DFT results

Within r2SCAN+rVV10, a shorted BaTiO<sub>3</sub> FeCAP (P4mm phase, (001) orientation) with RuO<sub>2</sub>-terminated SrRuO<sub>3</sub>(001) on both sides (25 cation planes thick, ending in BaO, cubic perovskite SrRuO3 strained to fit the film, abrupt single-domain model, at the interface that the polarization points away from) (remark: not checked against measurements) is found to have an interlayer spacing between the last cation layer of the film and the first electrode layer of 2.08 Å, an electrode rumpling (first atomic layer) of 0.09 Å, a net Bader charge on the half of the electrode adjacent to the interface of -1.01 e/nm², an avg. Bader charge, outermost film O of -1.17 e and a largest outward offset of the film's O from its terminal cation layer of 0.05 Å. Al<sub>5</sub>Mo in R-3c, #167 (relaxed using the r2SCAN functional) was studied in r²SCAN, where its product of bulk resistivity and electron mean free path for current along a, with constant mean free path equals 22.3 ×10⁻¹⁶ Ω m², its ρ₀λ product along c (constant mean free path approximation) equals 19.7 ×10⁻¹⁶ Ω m² and its ρλ product (constant mean free path, from the direction-averaged conductivity) equals 21.4 ×10⁻¹⁶ Ω m². the gas-phase reaction HfHCl3 → HfHCl2 + Cl was studied in a collision-limit estimate on PBE0-D3(BJ) (remark: not checked against measurements), where its upper-limit estimate of log10(k<sub>∞</sub> / s⁻¹) at T = 200 °C equals -39.8, its upper-limit estimate of log10(k<sub>∞</sub> / s⁻¹) at T = 300 °C equals -29.8 and its upper-limit estimate of log10(k<sub>∞</sub> / s⁻¹) at T = 400 °C equals -22.8. A Ga atom (bonded to 4 O; 3.92 Å from the defect) at an O vacancy holding two H (charge +2; as one H on metal and a hydroxyl; the missing O was bonded to 2 Ga and 1 Zn; nearest metals Ga at 1.4 Å, Zn at 1.9 Å, Ga at 2.3 Å, Zn at 3.6 Å and Zn at 3.6 Å) in amorphous oxide of Ga and Zn in the atomic ratio 1:5 was studied in r²SCAN (remark: such values missed their lab check; a learned potential made the glass; includes a lasting rearrangement of the glass; the sign means little, as η is near 1), where its ⁷¹Ga C_Q equals 11.8 MHz and its quadrupolar asymmetry parameter η<sub>Q</sub> equals 0.90. A C atom (in a molecule with no bond to the surface; bonded to H and 2 C; one of 4 alike) of intact adsorbed benzotriazole on amorphous SiO<sub>2</sub> with 4.1 Si-CH<sub>3</sub> groups/nm² (at a coverage of 0.69/nm²) was studied in HSE06 ΔSCF on r2SCAN+rVV10 geometries (remark: not checked against measurements; one small patch, and a learned potential made the glass), where its core-level C 1s binding-energy shift (relative to C bonded to H and 2 C in gaseous benzotriazole, 1.38 and 1.41 Å from its heavy neighbours) equals -1.33 eV. Within PBE0-D3(BJ)//ωB97X-D3(BJ), bond scission in a free BCl(OH<sub>2</sub>) molecule to form BCl and H<sub>2</sub>O (remark: not checked against measurements) is found to have a bond cleavage energy at 0 K of 0.14 eV. A Ga atom (bonded to 4 O; to 5 O without the defect; 2.44 Å from the defect) at an O vacancy (charge +2; the missing O was bonded to 3 Ga; nearest metals Ga at 1.8 Å, Ga at 2.2 Å, Ga at 2.4 Å, Ga at 2.4 Å and Ga at 3.2 Å) in am-Ga<sub>2</sub>O<sub>3</sub> was studied in LAK on r2SCAN geometries (remark: such values missed their lab check; a learned potential made the glass; includes a lasting rearrangement of the glass), where its ⁷¹Ga C_Q equals 14.2 MHz. Within harmonic transition-state theory on RPBE//rev-vdW-DF2, the reaction AlBr3* → AlBr2* + Br* on W(110) (remark: a pose with a barely broken bond is lower) is found to have a log10 of the rate constant of the forward reaction in s⁻¹ at 200 °C of 12.2, a log10 of the rate constant of the forward reaction in s⁻¹ at 300 °C of 12.3 and a log10 of the rate constant of the forward reaction in s⁻¹ at 400 °C of 12.3. The reaction O-H* + HfCp2Cl2 → O-Hf(C5H5)2Cl* + HCl (HfCp2Cl2 = dichlorobis(cyclopentadienyl)hafnium) on (0001) surface of β-Si<sub>3</sub>N<sub>4</sub> with 6.0 OH and 6.0 NH groups per square nanometre (1.50 nm² supercell, gas pressure 10 Pa) was studied in transition-state theory on ωB97M-V//r2SCAN+rVV10 (remark: r2SCAN+rVV10 missed its lab check on sticking probabilities; the saddle may be that of another motion; the slab has a lower form), where its Arrhenius activation energy of the reaction from the adsorbed state at 250 °C equals 0.71 eV, its common logarithm of the forward reaction rate coefficient (per second, from the adsorbed state) at 250 °C equals 6.1, its lg(k<sub>rev</sub>/s⁻¹), T = 250 °C equals 10.4 and its log10 of the reaction probability at 250 °C equals -4.1. Within r2SCAN-D4//ωB97X-D3(BJ), the dissociation of AlF(OH)<sub>2</sub> into Al(OH)<sub>2</sub> and F in the gas phase (remark: not checked against measurements) is found to have a bond cleavage energy at 0 K of 6.58 eV. gaseous Sn(acac) (name: (acetylacetonato)tin) was studied in ωB97M-V without VV10//ωB97X-D3(BJ), where its permanent dipole moment equals 2.99 D. Within HSE06 (relaxed in HSE06), F on O's site in amorphous InGaZnO4 (cooled at 270 K/ps) (at an O site originally bonded to Ga at 1.88 Å, In at 2.18 Å, Ga at 2.22 Å, In at 2.30 Å, Fermi level at the conduction band minimum, against ½F2 and ½O2) (remark: a learned potential made the glass; not checked against measurements; one site in one model; may include the glass's own relaxation) is found to have a formation energy in charge state +1 of -0.46 eV. a free-standing (001) film of 4 cation layers cut from polar orthorhombic (Pca21) ZrO2 (polar axis c, in-plane lattice relaxed, with areas as cut, bare, faces named by its polarization as cut) was studied in r2SCAN+rVV10 (remark: not checked against measurements; the film left that phase as it relaxed, and what it became depends on the search), where its lower principal in-plane strain from the bulk's lattice (positive if tensile) equals -8.17 %, its higher principal in-plane strain from the bulk's lattice (positive if tensile) equals 6.89 % and its energy gained by relaxing the in-plane lattice equals 237.0 meV per cation. Within LC-ωPBE-D3(BJ)/SMD//B3LYP-D4 with no outer waters, the aqueous conversion of [Sn(NH3)(OH)(H2O)3]⁺ (roughly square pyramidal, singlet) to [Sn(NH3)(OH)(H2O)]⁺ (trigonal pyramidal, singlet) (water gained or lost referenced to the liquid) (remark: not checked against measurements) is found to have a ΔG° at 25 °C of -16.8 kJ mol⁻¹. Within RPBE on r2SCAN+rVV10 geometries, isolated Li atom on a suspended pristine GaSe monolayer (remark: the same calculation in r2SCAN+rVV10 missed its lab check; may not be converged) is found to have an adsorption energy at the most stable site, relative to the isolated atom (positive = bound) of 0.89 eV and a relative energy of the permeation transition state (reference: isolated atom) of 0.14 eV. Within RPBE//r2SCAN+rVV10, the reaction O-H* + TiCl4 → O-TiCl3* + HCl (first ligand exchange) on hydroxylated anatase TiO2(001), with 4.7 terminal OH per nm² (1.28 nm² cell) (remark: r2SCAN+rVV10 missed its lab check on barriers; a more strongly bound state lies off this path; other bonds change too) is found to have a barrier height referenced to the adsorbed state of 0.15 eV and an overall kinetic barrier for reaction and desorption (largest cumulative climb between any state and a later one) of 0.36 eV. CHC overlayer on θ-CuAl<sub>2</sub>(001) with Al termination (slab area 1.46 × 10⁻¹⁴ cm² per cell) was studied in rev-vdW-DF2 (remark: not checked against measurements; the surface itself rearranges; lies above a mixture of thinner and denser layers in rev-vdW-DF2; may be far too high, as forms that rebuild the surface were set aside; the thin slab's top layer has slid), where its mean energy of formation per adsorbate from CH<sub>4</sub>(g) and H<sub>2</sub>(g) at 6.8 per nm² equals 3.47 eV. Within HSE, C on O's site next to Si on Hf's site in monoclinic HfO2 in P21/c (charge +1, spin 1/2, on the O site with 4 Hf at a mean 2.20 Å, about C1 symmetry, nucleus: C with 1 O at 1.44 Å, 1 Si at 1.85 Å and 2 Hf at 2.37 to 2.75 Å, part of the defect and with the most spin) (remark: this charge is never the stable one) is found to have a principal ¹³C hyperfine coupling constant of smallest magnitude of 30.4 MHz, an intermediate-magnitude principal value of the ¹³C hyperfine tensor of 35.3 MHz, a largest-magnitude principal component of the carbon-13 HFC tensor of 240 MHz and a part of the ¹³C hyperfine constant a<sub>iso</sub> due to core-electron spin polarization of -79.3 MHz. Within PBE0-D3(BJ)/SMD//B3LYP-D4, the aqueous cleavage of the Sc-O bond of Sc(OH)2(H2O)-OSc(OH)2(H2O) (a cluster model of Sc2O3) by HF (3 further explicit waters, etchant at 1 mol/L, a path on which the metal first binds the new group) (remark: this method missed its lab check; includes the metal's uptake of water; the metal may hold too few waters; forms with a further bridge, which can be much lower, were left out) is found to have a Gibbs free energy of the product complex relative to the separated reactants at 25 °C of -76.6 kJ mol⁻¹. Within DD-r2SCAN, a Si atom occupying an Al lattice site (Si<sub>Al</sub>) in cubic aluminum arsenide (most favourable atomic arrangement for each defect charge) (remark: not checked against measurements) is found to have a principal value of the isotropic elastic dipole tensor, P, for q = +1 and E<sub>F</sub> = E<sub>VBM</sub> (positive = expansive) of -2.1 eV. a two-atom system of uncharged C and Br in free space (lowest potential curve found, separated-atom asymptote set to zero) was studied in scalar-relativistic r2SCAN (remark: not checked against measurements), where its pair interaction energy at an interatomic distance of 0.4 Å equals 875.0 eV, its pair interaction energy at an interatomic distance of 0.45 Å equals 629.1 eV, its pair interaction energy at an interatomic distance of 0.5 Å equals 463.2 eV, its pair interaction energy at an interatomic distance of 0.6 Å equals 267.9 eV, its pair interaction energy at an interatomic distance of 0.7 Å equals 165.2 eV and its pair interaction energy at an interatomic distance of 0.8 Å equals 103.7 eV. the gas-phase dissociative ionization e⁻ + RuMe4 → RuMe3⁺ + CH3 + 2 e⁻ was studied in CCSD(T)//ωB97X-D3(BJ) (remark: not checked against measurements), where its minimum energy thermochemically required for the reaction at 0 K equals 10.05 eV. gaseous SiH2(OSiH3) (name: dihydrido(siloxo)silicon) was studied in ωB97M-V//ωB97X-D3(BJ), where its change in cation energy upon geometry optimization from the neutral structure equals -1.23 eV and its E(anion, optimized) − E(anion, neutral geometry) equals -0.75 eV. Within PBEsol + Landauer transport, Al solute at a symmetric Σ11 (113)/[1-10] tilt boundary in BCC Mo (substitutional solute on the Mo site, 1.01 atoms nm⁻²) (remark: the same calculation in r2SCAN missed its lab check on pure metals' clean boundaries; may not be converged) is found to have a change in specific resistance relative to the clean grain boundary of 0.035 fΩ m², an area-normalized resistance of 0.852 fΩ m², an average reflection probability R of 51.8 % and a Landauer–Büttiker conductance per unit area of 0.6079 ×10¹⁵ S/m². a 5-layer stack of WS2 in AbA CaC BcB CaC AcA stacking (sites labeled bottom to top, uppercase for anions and lowercase for cations) was studied in DFT-LDA (remark: not checked against measurements), where its lattice constant a (taken from the isolated layer and kept fixed) equals 3.131 Å, its electrostatic potential step Δφ across the slab (vacuum above minus below) equals 79.7 mV and its 2D polarization P<sub>z</sub> (+z upward, normal to the layers) equals 0.706 pC/m. the gas-phase reaction Ga(OEt) → Ga(OH) + C2H4 was studied in ωB97M-V//PBE0-D3(BJ) (remark: not checked against measurements), where its reaction enthalpy ΔH<sub>r</sub> at T = 298 K equals 50.7 kJ mol⁻¹, its G(products) − G(reactants) at 298 K and 1 bar equals 8 kJ mol⁻¹, its G(products) − G(reactants) at 500 K and 1 bar equals -23 kJ mol⁻¹ and its G(products) − G(reactants) at 700 K and 1 bar equals -55 kJ mol⁻¹. An ordered alloy formed by replacing 1 out of every 8 Al atoms with B in AlN (aluminum nitride) in P6<sub>3</sub>mc, #186 (WZ structure, P3m1 Al<sub>7</sub>BN<sub>8</sub> cell, charge state q = 0, tension ∥ [0001], other σ<sub>ij</sub> = 0) was studied in r²SCAN, where its volumetric strain at a tensile strain of 1% equals 0.6 %, its volumetric strain at a tensile strain of 2.5% equals 1.6 %, its volumetric strain at a tensile strain of 5% equals 3.3 %, its volumetric strain at a tensile strain of 6.2% equals 4.2 %, its volumetric strain at a tensile strain of 7.5% equals 5.1 % and its volumetric strain at a tensile strain of 8.1% equals 5.5 %. TaCr<sub>2</sub> in Fd-3m, #227 (relaxed using the r2SCAN functional) was studied in GGA-PBEsol, where its mean Fermi velocity v<sub>F</sub> equals 3.21 ×10⁵ m/s. Within HSE, As_Se point defect in suspended monolayer InSe (remark: such sites, shapes and spins missed their lab check) is found to have a net spin magnetic moment (q = -1) of 0.0 μB, a nearest-neighbour As–In distance in charge state -1 of 2.61 Å and a Bader charge of As for the defect in charge state -1 of -0.65 e. A C atom (bonded to 3 H and Al; one of 2 alike) of intact adsorbed AlMe2Cl on bare Si(100), with buckled dimers (p(2×2)) (coverage 0.85 per nm²) was studied in HSE06 ΔSCF on r2SCAN+rVV10 geometries (remark: not checked against measurements; partly dissociated, with a bond stretched by over 18%; at best metastable, as a reacted form is lower), where its C 1s CLS (reference: C bonded to 3 H and Al in AlMe2Cl gas) equals -1.69 eV. Within PBEsol + transition-state theory with r2SCAN vibrations, yttrium–silicon divacancy in YSi (yttrium monosilicide) in Cmcm, #63 (remark: the same calculation in r2SCAN missed its lab check on diffusion in compounds; a lower path may exist) is found to have a log10 D<sub>d</sub> ∥ a (defect diffusivity in cm²/s, T = 300 °C) of -16.6. Within r2SCAN+rVV10//rev-vdW-DF2, the dissociation of adsorbed RuOF<sub>2</sub> into adsorbed RuOF and F on Ru(0001) (remark: this method puts whole depositions too far uphill; may be bound too weakly, as this method favours another spin) is found to have a ΔE of reaction with adsorbates at infinite separation of -0.16 eV.